Simulation summary

The point defect Tc_{Ti} in rutile (titanium(IV) oxide) (charge -1, spin 1, about D2h symmetry, nucleus: O with 3 Ti at 1.92 to 2.02 Å, 3.5 Å from the atom with the most spin, mean of 4 alike) was studied in PBEsol on HSE06 geometries, where its isotropic ¹⁷O hyperfine constant A_iso equals 0.45 MHz, its ¹⁷O dipolar hyperfine coupling T (A∥ = a_iso + 2T) equals -0.12 MHz, its ¹⁷O CQ equals 1.09 MHz and its N↑ − N↓ in the atom's Voronoi cell equals -0.001 electrons.
The Vac_{O}-Si_{Zr} associate in monoclinic zirconium(IV) oxide in P2₁/c, No. 14 (charge -1, spin 1/2, on the O site with 3 Zr at a mean 2.09 Å, about C1 symmetry, nucleus: O with 1 Si at 1.72 Å and 2 Zr at 2.11 to 2.15 Å, 1.72 Å from the atom with the most spin) was studied in r2SCAN on HSE06 geometries (remark: in a test radical the isotropic part was over 25% off the all-electron value), where its isotropic ¹⁷O hyperfine constant A_iso equals -12.1 MHz and its ¹⁷O dipolar hyperfine coupling T (A∥ = a_iso + 2T) equals -1.89 MHz.
Within PBEsol on HSE06 geometries, the Oᵢ-W_{Hf} associate in monoclinic hafnium(IV) oxide (charge +1, spin 1/2, about C1 symmetry, nucleus: O with 1 O at 2.03 Å and 3 Hf at 2.09 to 2.19 Å, 2.03 Å from the atom with the most spin) (remark: this charge is never the stable one) is found to have an isotropic ¹⁷O hyperfine constant A_iso of -32.2 MHz, a ¹⁷O dipolar hyperfine coupling T (A∥ = a_iso + 2T) of -63.4 MHz, a ¹⁷O CQ of -3.89 MHz and a N↑ − N↓ in the atom's Voronoi cell of 0.391 electrons.
Within PBEsol on HSE06 geometries, the point defect Hᵢ in zircon (ZrSiO₄) (charge 0, spin 1/2, about C1 symmetry, nucleus: O with 1 Si at 1.64 Å and 2 Zr at 2.19 to 2.31 Å, 4.02 Å from the atom with the most spin) (remark: this charge is never the stable one) is found to have an isotropic ¹⁷O hyperfine constant A_iso of -5.98 MHz, a ¹⁷O dipolar hyperfine coupling T (A∥ = a_iso + 2T) of -0.17 MHz, a ¹⁷O CQ of -2.23 MHz and a N↑ − N↓ in the atom's Voronoi cell of 0.003 electrons.
The Y_{Al}-La_{Al} associate in α-aluminum(III) oxide (charge +2, spin 1, about C1 symmetry, nucleus: O with 3 Al at 1.88 to 1.97 Å, 1 O at 2.14 Å and 1 Y at 2.52 Å, 7.27 Å from the atom with the most spin) was studied in PBEsol on HSE06 geometries, where its isotropic ¹⁷O hyperfine constant A_iso equals -17.9 MHz, its ¹⁷O dipolar hyperfine coupling T (A∥ = a_iso + 2T) equals -32.1 MHz, its ¹⁷O CQ equals -5.53 MHz and its N↑ − N↓ in the atom's Voronoi cell equals 0.406 electrons.
The Sn_{Ga}-N_{O} associate in β-gallium sesquioxide in C2/m, No. 12 (charge +1, spin 1/2, on the Ga site with 6 O at a mean 2.00 Å and the O site with 3 Ga at a mean 1.87 Å, about Cs symmetry, nucleus: O with 3 Ga at 1.85 to 1.98 Å, 2.66 Å from the atom with the most spin) was studied in DFT-HSE06, where its isotropic ¹⁷O hyperfine constant A_iso equals -23.3 MHz, its ¹⁷O dipolar hyperfine coupling T (A∥ = a_iso + 2T) equals -10.5 MHz, its ¹⁷O CQ equals 5.23 MHz, its EFG asymmetry parameter η equals 0.01, its N↑ − N↓ in the atom's Voronoi cell equals 0.059 electrons and its PAW-sphere s spin population of the atom equals 0.003 electrons.
Within r2SCAN on HSE06 geometries, the Vac_{O}-Hf_{Y} associate in cubic yttrium sesquioxide in Ia3̄, No. 206 (charge 0, spin 1/2, on the Y site with 6 O at a mean 2.28 Å, about C1 symmetry, nucleus: O with 4 Y at 2.23 to 2.29 Å, 4.51 Å from the atom with the most spin) (remark: in a test radical the isotropic part was over 25% off the all-electron value) is found to have an isotropic ¹⁷O hyperfine constant A_iso of -9.35 MHz and a ¹⁷O dipolar hyperfine coupling T (A∥ = a_iso + 2T) of -1.90 MHz.
Co on Hf's site in HfZrO4 in Pc (polar orthorhombic phase, Hf and Zr in alternate (001) planes, charge -1, spin 2, about C1 symmetry, nucleus: O with 1 Co at 1.86 Å, 1 Hf at 2.19 Å and 1 Zr at 2.23 Å, 1.86 Å from the atom with the most spin) was studied in PBEsol on HSE06 geometries, where its isotropic ¹⁷O hyperfine constant A_iso equals -14.8 MHz, its ¹⁷O dipolar hyperfine coupling T (A∥ = a_iso + 2T) equals 2.64 MHz, its ¹⁷O CQ equals -1.61 MHz and its N↑ − N↓ in the atom's Voronoi cell equals 0.329 electrons.